Calculated properties

a-In-Ga-O (cation ratio In:Ga = 1:1), O atom (bonded to 2 In and 1 Ga; 3.03 Å from the defect) at an O vacancy holding one H (charge +1; as H on metal; the missing O was bonded to 2 In and 2 Ga; nearest metals Ga at 2.1 Å, In at 2.2 Å, Ga at 2.4 Å, In at 2.9 Å and In at 3.4 Å); HSE06 on r2SCAN geometries (remark: such values missed their lab check; a learned potential made the glass; the structure isn't a minimum in HSE06); nuclear quadrupole coupling constant C_Q of ¹⁷O: 6.67 MHz
bulk AlSb (F-43m) in which 3.12% of the antimony sites are occupied by germanium (impurity density 5.4×10²⁰ cm⁻³), neutral dopants in a periodic supercell, lattice constants fixed at the undoped r2SCAN+rVV10 values, without SOC; HSE06 on r2SCAN geometries (remark: not checked against measurements); energy of the VBM above the Fermi level for the undoped host at the same hole concentration, assuming rigid bands: 0.177 eV; electronic density of states at E_F from the undoped band structure, held rigid with the same number of valence band holes: 4.6e+21 per eV per cm³
bulk ZnSe (F-43m) in which 3.12% of the selenium sites are occupied by iodine (impurity density 6.9×10²⁰ cm⁻³), periodic charge-neutral doping, pristine r2SCAN lattice constants, SOC not included; HSE06 on r2SCAN geometries (remark: this method missed its lab check; the sampled k-points may miss some valleys); optical gap widening in a charged cell of the undoped host with as many extra electrons and a uniform positive background: 1.273 eV; electron effective mass from the plasma frequency (undoped host in jellium, same n): 0.364 mₑ; bare plasma energy of the jellium-doped host at the same electron density: 1.61 eV
a-SiO2-coated a-InGaZnO4, O atom (bonded to 2 Zn at 1.98 to 2.00 Å and 2 In at 2.19 Å; 2.7 Å from the defect's centre; 6.4 Å into the amorphous InGaZnO4 from the interface) at interstitial O (charge -2; 4.4 Å into the amorphous InGaZnO4 from the interface) in a stack; HSE06 ΔSCF (remark: atoms' shifts narrowly missed their lab check; one small model of the interface; atoms move off their sites; not converged with the cell's size); O 1s XPS peak shift toward higher binding energy from the average position inside the amorphous InGaZnO4 before the defect is introduced: -1.06 eV
H2* + F* → HF* + H* on Ru(0001) predosed to 11.8 F per nm², A = 1.02 nm²; optB88-vdW//rev-vdW-DF2 (remark: the same calculation in rev-vdW-DF2 missed its lab check on clean surfaces' barriers; it binds differently on the clean surface); transition-state destabilization relative to the clean surface, both energies referenced to the gas (positive = less stable): 1.63 eV
a-In-Zn-O (cation ratio In:Zn = 1:2), O atom (bonded to 2 In and 1 Zn at 1.95 to 2.10 Å), melt-quench model no. 7, without defects; r2SCAN with semicore states (remark: such values missed their lab check; a learned potential made the glass); nuclear quadrupole coupling constant C_Q of ¹⁷O: 4.85 MHz
Mg-doped zincblende AlN (6.25% cation substitution) with charge-compensating vacancies on 2.08% of the N sites, zero external stress, random alloy modelled by one Al45Mg3N47 SQS; r2SCAN (remark: not checked against measurements); energy above the wurtzite phase: 46.4 meV per formula unit
GaSb (F-43m) with Zn on 1.56% of the Ga sites (2.7×10²⁰ cm⁻³), periodic array of neutral dopants, at the undoped r2SCAN+rVV10 lattice, no spin-orbit coupling; r2SCAN (remark: not checked against measurements); number of mobile holes per impurity atom: 1
gas-phase dissociative ionization e⁻ + AsMe2(NHtBu) → AsMe2 + NHtBu⁺ (rearranged) + 2 e⁻; CCSD(T)//ωB97X-D3(BJ) (remark: not checked against measurements); thermodynamic threshold energy at 0 K: 7.81 eV
Mn at the coincidence interface of Mo(110) with two sheets of graphene, one solute atom per 1.12 nm², matched at 16:22 surface cells, rotated by 6.2°, graphene strained by -0.1% and -2.6%; rev-vdW-DF2 (remark: not checked against measurements; an idealized interface, with no sites tried inside the graphene); lowest segregation energy, referenced to a substitutional site in bulk Mo (negative values favour segregation): -0.40 eV
adsorbed O2 on bare amorphous Al2O3, molecular adsorption, coverage 0.90 nm⁻²; r2SCAN+rVV10 (remark: one small patch, and a learned potential made the glass); adsorbate net charge from Bader analysis: -0.05 e; vacuum level shift upon adsorption: -0.35 eV; absolute net spin population of the adsorbate from Hirshfeld analysis: 1.91 μB
amorphous In-Ga-Zn oxide (In:Ga:Zn = 3:1:2), In atom (bonded to 6 O; 3.93 Å from the defect) (the lower in coupling of 2 such) at an O vacancy with one H 2.8 Å away (charge -1; as H on metal; the missing O was bonded to 2 In, 1 Ga and 1 Zn; the metals nearest to the vacant site are In at 1.5 Å, In at 2.1 Å, Zn at 2.2 Å, Ga at 2.2 Å and Ga at 3.4 Å); HSE06 on r2SCAN geometries (remark: such values missed their lab check, which had only other elements; a learned potential made the glass; metals trap two of the electrons, and in HSE06 such forms are almost never as stable as charge +1); C_Q (e²qQ/h) of ¹¹⁵In: 250 MHz